Simulation summary

H-terminated Si(001)-(2×1) under −3.0% in-plane strain, reaction Si3H8(g) + H* → SiH3* + Si2H6(g) (exchange with a surface group; the molecule's Si atom gives one of its own H atoms to the leaving group, and takes the surface's) at a surface Si atom, 2.22 nm² cell | r2SCAN+rVV10 (remark: not checked against measurements) | adsorption energy before reaction (negative if bound) -0.38 eV | reaction energy (from the separated reactants to the separated products) -0.22 eV | reaction energy (from the separated reactants to the adsorbed products, before desorption) -0.50 eV | desorption energy of the gaseous product 0.28 eV
otherwise H-covered Ge(001)-2×1, reaction Ga(CH3)3(g) → Ga(CH3)2* + CH3* (dissociative adsorption) at the two atoms of one dimer (bare Ge and bare Ge), 2.56 nm² cell | r2SCAN+rVV10 (remark: not checked against measurements) | adsorption energy before reaction (negative if bound) -0.75 eV | reaction energy (from the separated reactants to the product) -2.20 eV